First-principles data

We ran a collision-limit estimate on r2SCAN-D4//PBE0-D3(BJ) on the gas-phase reaction Te(OH) → Te + OH (remark: not checked against measurements; spin-orbit coupling is treated only roughly) and found that its log10 of an upper bound on the high-pressure rate constant in s⁻¹ (200 °C) is -11.9, its log10 of an upper bound on the high-pressure rate constant in s⁻¹ (300 °C) is -7.1 and its log10 of an upper bound on the high-pressure rate constant in s⁻¹ (400 °C) is -3.8.